{"formula": "ordered InAs0.875Sb0.125", "sg": "I-42m, #121", "case": "tin at the indium position (next to 3 As and 1 Sb), 1 in every 16 substituted", "xc": "hybrid DFT (HSE06)", "calculated energy of the lowest unoccupied state relative to the highest occupied state [eV]": 0.000}